Computed values

HfZr2CN2 in I4/mmm, no. 139, (110) surface, 9.1 Å thick layer / hybrid DFT (HSE06) (remark: doubtful: it includes the strain energy of another functional's geometry) / surface energy per unit area 1.6 J/m2
Ta-Cu-Ga compound Ta4CuGa in P4/mcc, no. 124, neutral antisite Cu on the Ga sublattice (CuGa), 24-atom simulation cell, with respect to the elemental phases / hybrid DFT (HSE06) (remark: doubtful: it includes the strain energy of another functional's geometry) / E_form 1.2 eV
Ni5Ge in Cmmm / hybrid DFT (HSE06) / calculated band-gap energy 0.0 eV
Cr-Mn compound Cr3Mn4 in I4/mmm, no. 139 / r2SCAN+rVV10 (remark: doubtful: a missing or small moment may come from starting with too little spin, or none) / E_form 0.3 eV atom⁻¹
hcp palladium / DFT (LDA) / density of electronic states g(E) within roughly 0.4 eV on either side of the Fermi level 1.923 states/eV per atom
Fe5Ni6Ge in Immm / DFT (PBEsol) / E_form -0.1 eV atom⁻¹
Ta3Ir2PdGaAlIn in Pm, no. 6 / DFT (r2SCAN) / calculated band-gap energy 0.0 eV
Y8Cu5AuZn2 in I4/mmm / DFT (PBEsol) / polycrystalline longitudinal sound velocity 4.352 km s⁻¹ / transverse sound velocity v_t of the polycrystalline aggregate 2.367 km s⁻¹ / Θ_D (elastic) 285.8 K
hafnium titanium silicide (HfTiSi) in Pnma, no. 62, (010) surface, 5.5 Å thick layer / optB88-vdW (remark: doubtful: it includes the strain energy of another functional's geometry) / surface energy per unit area 2.3 J/m2
yttrium iridium oxide (Y6IrO12) in R-3, no. 148 / hybrid DFT (HSE06) / calculated largest spacing between adjacent energy levels near the Fermi level 2.836 eV / calculated HOMO-LUMO gap 2.203 eV / maximum local spin moment 1.305 Bohr magnetons
calcium silicon nitride (CaSiN2) in I-42d, no. 122 / r2SCAN+D4 / calculated largest spacing between adjacent energy levels near the Fermi level 4.525 eV / calculated HOMO-LUMO gap 4.525 eV; vs measured: CaSiN2 (orthorhombic, Pbca): optical gap = 4.16 eV (approximate value, diffuse reflection spectrum)
Ca-Au-Al compound CaAuAl in P4/nmm, no. 129, (100) surface, 10.7 Å thick layer / r2SCAN+SOC / density of electronic states g(E) within roughly 0.2 eV on either side of the Fermi level 0.597 states/eV per atom
W-Co compound WCo in R-3m, no. 166 / DFT (r2SCAN) / magnetization M 0.8 μB per atom
La5Ir2O12 in C2/m, Sn substituting for Ir, 1 in 4 / hybrid DFT (HSE06) / substitutional energy -2.8 eV
Mn2Co2SiGe in Pmn2_1, no. 31 / DFT (r2SCAN) / ρ 7.263 g/cm³ / average nearest-neighbour interatomic distance 2.360 Å / unit-cell edge length a 3.760 Å / b 5.861 Å / lattice parameter c 6.816 Å / average bond length from Si to its 9 closest atoms 2.430 Å
MgCd3S3Se in P3m1, no. 156, (11-20) surface, 8.3 Å thick layer / DFT (PBEsol) / EA 4.1 eV
Ru-Zn compound RuZn3, (100) film, thickness ~7 Å, Ag replacing the outermost Zn atoms / DFT (r2SCAN) (remark: doubtful) / work function 4.4 eV
InSbS in Cm, no. 8 / DFT (PBEsol) / calculated direct band gap 0.904 eV
ilmenite-type magnesium titanium trioxide, Ir-on-Ti substitution (IrTi), substitution level 1/8 / PBEsol+SOC (remark: doubtful) / net spin magnetization integrated over the cell 0.295 Bohr magnetons / maximum local spin moment 0.192 Bohr magnetons / highest atom-resolved orbital moment m_L in absolute value 0.345 Bohr magnetons
indium bismuth telluride (InBiTe2) in R3m, no. 160, (11-20) surface, 6.6 Å thick layer / hybrid DFT (HSE06) / surface energy per unit area 0.3 J/m2
CrMn2Ga in Fm-3m, neutral Mn vacancy, 32-atom cell / DFT (r2SCAN) / density of electronic states g(E) within roughly 0.4 eV on either side of the Fermi level 0.778 states/eV per atom / spin polarization near E_F -14.70 % / net spin magnetization integrated over the cell 86.87 Bohr magnetons / maximum local spin moment 3.965 Bohr magnetons
Sr-Ca-Ag compound SrCa5Ag6 in P2/m, no. 10, neutral missing Ag atom (VAg) (next to 6 Ag, 6 Ca and 2 Sr), supercell of 24 atoms / optB88-vdW / density of electronic states g(E) within roughly 0.4 eV on either side of the Fermi level 0.692 states/eV per atom
copper mercury aluminum telluride (CuHg2AlTe4) in Pmn2_1, no. 31 / DFT (r2SCAN) / calculated largest spacing between adjacent energy levels near the Fermi level 0.479 eV / calculated HOMO-LUMO gap 0.479 eV
AgCu2AsS4 in Pmn2_1, no. 31 / DFT (PBEsol) / E_form -0.2 eV atom⁻¹